{"formula": "m-HfO2 (110) slab in vacuum (P21/c, 8 cation layers)", "case": "lateral cell dimensions optimized, as-cut areas used, no adsorbates", "xc": "r2SCAN+rVV10", "remark": "the same calculation in HSE06 missed its lab check; the k-mesh can miss a band edge", "ionisation energy (from the bulk band edge, mean of both faces) [eV]": 6.24}
{"formula": "amorphous TiO2 with 4.1×10¹⁴ OH/cm²", "case": "reaction [C5H13O2Si]* + Ru(tmm)(CO)3 → [C5H13O2Si]Ru(tmm)(CO)2* + CO (Ru(tmm)(CO)3 = tricarbonyl(trimethylenemethane)ruthenium) at a full inhibitor layer of trimethoxy(propyl)silane (bound by Si(nPr)(OMe)3 + H* → SiC5H13O2* + CH4O; 2.0 per nm²), 1.46 nm² periodic slab, gas held at 10 Pa", "xc": "transition-state theory on optB88-vdW//r2SCAN+rVV10", "remark": "not checked against measurements; an unconfirmed saddle; one patch of a glass that a learned potential made; with estimated vibrations", "Arrhenius activation energy of the reaction from the adsorbed state (250 °C) [eV]": 1.58, "log10 of the rate constant of the reaction from the adsorbed state in s⁻¹ (250 °C)": -2.5, "log10 of the reverse rate constant in s⁻¹ (250 °C)": 9.7, "log10 of the reaction probability per collision (250 °C)": -12.7}
{"formula": "cubic NiAl", "sg": "Pm-3m", "case": "unsupported 0.61-nm-thick nanosheet with (110) faces, made, 3-atomic-layer slab, ordered F adsorption on the top side at a coverage of 8.6 × 10¹⁴ atoms/cm², conduction along [001] at 300 K", "xc": "RPBE on rescaled r2SCAN geometries", "remark": "not checked against measurements", "ballistic conductance per width (Fermi level shifted by -0.2 eV) [G₀/nm]": 5.89, "ballistic conductance per width (Fermi level shifted by -0.1 eV) [G₀/nm]": 5.72, "ballistic conductance per width (Fermi level shifted by +0.1 eV) [G₀/nm]": 7.08, "ballistic conductance per width (Fermi level shifted by +0.2 eV) [G₀/nm]": 6.68}
{"formula": "atomic H adsorbed on Mo(110) precovered with 9.1 H per nm²", "case": "1.75 nm² cell", "xc": "optB88-vdW//rev-vdW-DF2", "remark": "the same calculation in rev-vdW-DF2 missed its lab check on clean surfaces", "formation energy (against H2(g)) [eV]": -0.70}